SrMg9Au2 in I41/amd was studied in DFT (r2SCAN), where its absolute value of eQV_zz/h at the gold nucleus equals 119 MHz and its highest pure quadrupole resonance frequency of gold equals 63.1 MHz.
Within DFT (r2SCAN), Ca2Ir2Ge2B in C2/m is found to have an absolute value of eQV_zz/h at the iridium nucleus of 97.2 MHz and a highest pure quadrupole resonance frequency of iridium of 51.0 MHz.